First-principles data

compound  symmetry  case  theory  remark  result
Mn2FePtNi2  P4mm  (110) surface, 7.7 Å film  r²SCAN  -  surface energy 2.0 J/m2
stannite-type CdCu$_2$GeTe$_4$  -  substitutional Pb on the Cd site, substituted fraction x = 1/5  LDA  doubtful: it includes the strain energy of another functional's geometry  substitution energy 0.8 eV
monoclinic Co$_2$Ge$_2$TiZr$_3$  Pm  -  r²SCAN  -  volume 17 Å³/atom
tetragonal Cr$_2$Rh$_3$Zn  P4/mmm  -  HSE06  -  density of states within about 0.2 eV of the Fermi level 0.467 states/eV per atom; spin polarisation near the Fermi level 45.70 %; largest spin moment on one atom 3.063 μB